DFT results

In experiments on bulk Cu2Mg (Fd-3m), the band gap is 0 eV (metallic, no gap). Cu$_{2}$Mg (10$\bar{1}$0) in P6$_{3}$/mmc, no. 194 (12.8-Å-thick slab) was studied in HISS, where its calculated electronic band gap equals 0.0 eV.